* MeCp adsorbed on Ir(100): RPBE//rev-vdW-DF2 (remark: the same calculation in rev-vdW-DF2 missed its lab check) formation energy (against CH4(g) and H2(g)) 5.59 eV